rev-vdW-DF2 run on CH2NH2* dissociation into CH2* and NH2* on the Si/Ti-terminated Ti5Si3(0001) surface (remark: not checked against measurements; the program warned about an electronic state) finished: ΔE_r (each adsorbed species calculated separately) = -0.80 eV
RPBE at r²SCAN's lattice run on bixbyite Sc2O3, N replacing O, q = +4, point group C1 finished: mean separation of the defect's nitrogen atom from 2 neighbouring oxygen atoms = 1.373 angstrom
HISS run on ZnTe, Ni replacing Zn, spin state with total moment 2 μB for defect charge 0 and 1 μB for defect charge -1 (remark: such barriers missed their lab check, and real ones can be far lower) finished: hole capture barrier from Marcus theory (initial charge state -1) = 1.21 eV
r²SCAN+rVV10 run on a-InGaZnO4 (6.9 OH/nm²), band of the bend of OH bonded to Ga and In (the highest in wavenumber of 3 such; one mode per cell) at the reacting site before the step O-H* + O-AlMe2* → (O)2AlMe* + CH4 (earlier: AlMe3 monomer binds at O-H and loses Me as CH4), in-plane cell area of 1.2 nm² (remark: such values missed their lab check in r2SCAN+rVV10; one small patch, and a learned potential made the glass; noisy force constants) finished: vibrational frequency in the harmonic approximation = 1030 cm-1, harmonic frequency ω of the deuterated analog (D for H) = 763 cm-1
rev-vdW-DF2//r²SCAN+rVV10 run on clean Si(111)-(2×2) with adatoms, reaction Si(SiH3)4(g) → Si(SiH3)3* + SiH3* (dissociative adsorption; Si(SiH3)3 goes to the Si adatom and SiH3 to the Si rest atom) at an adatom and the nearest rest atom (bare Si and bare Si), A = 1.54 nm² per surface cell (remark: r2SCAN+rVV10 missed its lab check on barriers) finished: surface reaction barrier from the adsorbed reactant, E_act = 0.27 eV, transition state energy with respect to the isolated reactants = -0.37 eV, reverse barrier = 1.90 eV, overall kinetic barrier (largest cumulative energy climb between any state and a later one) = 0.27 eV
r²SCAN with HSE06 band edges run on inverse spinel Zn2SnO4 (space group P4_122), Ir replacing Sn, dopant-favourable growth limit, (Δμ_Ir, Δμ_Sn) = (0, -2.76) eV with respect to the elements (remark: not checked against measurements) finished: formation energy (charge +2, Fermi level at VBM) = -2.15 eV, formation energy (charge +1, Fermi level at VBM) = -1.23 eV, formation energy (charge 0, Fermi level at VBM) = 0.50 eV, formation energy (charge -1, Fermi level at VBM) = 3.41 eV, formation energy with the Fermi level at midgap = 0.40 eV
HSE06-D3(BJ)//r²SCAN+rVV10 run on otherwise H-terminated diamond (110) surface, reaction H(g) + F* → HF(g) (abstraction by a radical) at a surface C atom, H* on an C next to the site, 1.07 nm² cell (remark: not checked against measurements) finished: adsorption energy before reaction (negative if bound) = -0.03 eV, net reaction energy including product desorption, from separated reactants to separated products = -1.19 eV, energy of the adsorbed products relative to the separated reactants, before desorption = -1.21 eV, desorption energy of the gaseous product = 0.02 eV
r²SCAN+rVV10 run on (01-12) GaF3 at the fivefold site, reaction Ga* + 3 F* + NMe3(g) → Ga vacancy + GaF3(NMe3)(g) at a top Ga atom (originally bonded to 5 F), surface area of 2.01 nm² per cell (remark: not checked against measurements) finished: energy change of the overall reaction per etched atom = 2.72 eV
r2SCAN meta-GGA run on amorphous In-Ga-Zn-O (In:Ga:Zn = 1:3:6), O atom (bonded to 1 In, 1 Ga and 1 Zn; 2.87 Å from the defect) at an O vacancy (charge 0; the missing O was bonded to 1 Ga and 3 Zn; nearest metals Ga at 1.6 Å, Zn at 1.7 Å, Zn at 1.8 Å, Zn at 2.7 Å and Zn at 3.0 Å) (remark: such values missed their lab check; a learned potential made the glass) finished: C_Q(¹⁷O) = 4.19 MHz, EFG tensor asymmetry = 0.60
HSE06 hybrid DFT run on vacancy on the Si sublattice near the nitrided SiO2/4H-SiC interface on the polar faces, 6.4 Å into the 4H-SiC from interface 2, the C face, (000-1), of 4H-SiC against nitrided SiO2, at a site bonded to 4 C (remark: one site in one model; the defect moves or rebonds away from this site; this method missed its lab check) finished: thermodynamic charge-state transition energy (+2/+1) measured from the valence band top of 4H-SiC = 1.35 eV, thermodynamic charge-transition level ε(+2/+1) below the conduction-band minimum of 4H-SiC = 1.79 eV, (+2/+1) charge transition level above the VBM of amorphous SiO2 = 3.69 eV, trap depth below the conduction band of amorphous SiO2, +2/+1 transition = 3.78 eV, thermodynamic charge-state transition energy (+1/0) measured from the valence band top of 4H-SiC = 2.03 eV, thermodynamic charge-transition level ε(+1/0) below the conduction-band minimum of 4H-SiC = 1.10 eV
r²SCAN+rVV10 run on α-cristobalite SiO2(101) with 4.9 single silanols per nm², reaction O-AlMe2* + iPrOH → O-AlMe(OiPr)* + CH4 (co-reactant's ligand exchange; following O-H* + AlMe3 → O-AlMe2* + CH4; the grafted Al is bonded to one O and one OH of the surface), 1.63 nm² cell finished: final length of the Al-O bond formed in the reaction = 1.73 angstrom, final length of the H-O bond formed in the reaction = 0.97 angstrom
transition-state theory with Eckart tunneling on ωB97M-V//ωB97X-D3(BJ) run on gas-phase reaction WF4I2 + HI → WF3I3 + HF (remark: this method missed its lab check on rates) finished: log10 of the bimolecular rate constant in cm³/(molecule·s) at 100 °C (high-pressure limit) = -29.5, log10 of the bimolecular rate constant in cm³/(molecule·s) at 200 °C (high-pressure limit) = -26.1, log10 of the bimolecular rate constant in cm³/(molecule·s) at 300 °C (high-pressure limit) = -23.8, log10 of the bimolecular rate constant in cm³/(molecule·s) at 400 °C (high-pressure limit) = -22.1
HSE06 on r²SCAN geometries run on amorphous In-Ga-Zn-O (In:Ga:Zn = 2:3:1), Ga atom (bonded to 4 O; 3.96 Å from the defect) at interstitial H (charge -1; as a hydroxyl; nearest metals Ga at 2.5 Å, In at 2.7 Å, In at 2.8 Å, In at 3.0 Å and Ga at 3.0 Å) (remark: such values missed their lab check; a learned potential made the glass; it may ionize in a larger cell; metals trap two of the electrons, and in HSE06 such forms are almost never as stable as charge +1) finished: ⁷¹Ga quadrupole coupling constant (C_Q) = 18.2 MHz
RPBE//rev-vdW-DF2 run on RhF6* + Si* → RhF5* + SiF* on Rh(111) (9.9 Si/nm² precoverage), in-plane cell area 1.01 nm² (remark: the surface itself rearranges; only an estimate, as no saddle converged) finished: ΔE_a,app (covered − clean), with gas-phase reference states = -2.37 eV
optB88-vdW//rev-vdW-DF2 run on adsorbed SiH4 on the silicon-terminated (111) surface of C54-phase TiSi2 already bearing 15.4 fluorine adatoms per square nanometer, in-plane cell area 1.36 nm² (remark: the same calculation in rev-vdW-DF2 missed its lab check on clean surfaces; the surface itself rearranges; the layer rearranges into a lower form than its reference; the layer has a lower arrangement that the search missed; may include a further rebuilding of the surface) finished: binding energy to the surface (negative if bound) = -0.35 eV
PBEsol ΔSCF on r²SCAN+rVV10 geometries run on bare Cu(100), surface Cu atom (bonded to H and 8 Cu; level with the adsorbate-free surface's top heavy atom; one of 3 alike) beside reacted GeH4 (split into GeH3 (on Cu) and H (on Cu)), coverage 0.99 per nm² (remark: its lab check passed, but had no case like this; other products may be lower) finished: BE(Cu 2p3/2) relative to the Fermi edge with single-line experimental calibration = 932.62 eV, binding energy offset of the copper 2p3/2 photoemission peak from the substrate's own peak = -0.19 eV
rev-vdW-DF2 on r²SCAN+rVV10 geometries run on amorphous As2Se3, reaction As-Se + NH3 → As-NH2 + H-Se of one molecule with one As-Se bond, at one 2.46 Å bond picked for a low transition state, with the attacked As bonded to 3 Se, and the leaving Se to 2 As at an angle of 91° to the bond (remark: the same calculation in r2SCAN+rVV10 missed its lab check on reaction energies; a learned potential made the glass) finished: product-state energy with the free molecule plus empty glass as the zero of energy (negative = more stable) = 0.56 eV
RPBE//r²SCAN+rVV10 run on β-Si3N4(0001) surface with 6.0 NH2/nm² and 6.0 NH/nm², reaction N-H* + ScCp3 → N-Sc(C5H5)2* + CpH (first ligand exchange), in-plane supercell area of 1.50 nm² (remark: r2SCAN+rVV10 missed its lab check on barriers) finished: E(TS) − E(adsorbed reactants) = 1.59 eV, E_TS relative to the separated reactants = 2.55 eV, backward activation energy from the adsorbed product complex = 1.56 eV, overall barrier for reaction and desorption, taken as the largest uphill energy difference from any earlier to any later state = 2.55 eV
r²SCAN+rVV10 run on lone sulfur adatom on monolayer WS2 finished: adatom–S bond length (shortest) at the lowest-barrier diffusion transition state = 2.87 angstrom, z_TS − z_top(clean) for the lowest-barrier hop = 2.41 angstrom, q_Bader at the saddle point of the easiest hop = -0.12 e, abs(m_s) of the adatom from Hirshfeld partitioning, saddle point of the lowest-barrier hop = 1.63 μ_B
LAK on r²SCAN geometries run on amorphous oxide of In and Zn in the atomic ratio 1:2, O atom (bonded to 2 In and 2 Zn at 1.90 to 2.42 Å), defect-free quenched configuration #7 (remark: such values missed their lab check; a learned potential made the glass) finished: C_Q(¹⁷O) = -2.12 MHz
r2SCAN meta-GGA run on beta-Ga2O3, native O interstitial, spin magnetic moments of 0 and 1 μB in charge states 0 and -1, respectively, metastable in charge state 0 (remark: one charge is never the lowest (negative U); such energies were too low in their lab check) finished: vertical absorption energy for exciting an electron from the defect at charge -1 to the conduction band = 2.78 eV
DD-RSH-CAM run on cristobalite-like GeSe2 (space group I-42d), B replacing Se (remark: a further charge may be stable) finished: most positive stable charge = 0.00 e, lower limit of the stable charge states = -3 e
r²SCAN on HSE06 geometries run on GaAs, O–N defect pair (O_As–N_As), charge 0, spin 1/2, about Cs symmetry, nucleus: Ga with 1 N at 2.03 Å and 3 As at 2.48 to 2.50 Å, 3.38 Å from the atom with the most spin (remark: this charge is never the stable one; the isotropic part lacks core polarization; in a test radical the isotropic part was over 25% off the all-electron value) finished: gallium-69 contact hyperfine constant = 86.0 MHz, axial hyperfine coupling constant b of ⁶⁹Ga (with A∥ = a + 2b) = 4.60 MHz
r²SCAN+rVV10 on rev-vdW-DF2 geometries run on bare Ag(111) substrate, ordered monolayer of the alkyne C10H18 (R-C≡CH → RCC* + ½ H2, R = octyl), 5.56 molecules/nm², 2 per cell (remark: not checked against measurements) finished: SAM formation energy per molecule vs the unfunctionalized surface and gas-phase precursor (negative if exothermic) = -0.82 eV, WF of the uncoated surface = 4.53 eV